cubic Al$_{3}$InAs$_{4}$ (space group P$\bar{4}$3m, No. 215), Fe$_{\mathrm{In}}$ defect, ordered alloy | DFT (r2SCAN) | Fe–As nearest-neighbour bond length for charge 0 2.45 angstrom | Δr(Fe) from the lattice site, q = 0 0.01 angstrom | Fe–As nearest-neighbour bond length for charge -1 2.45 angstrom | Δr(Fe) from the lattice site, q = -1 0.00 angstrom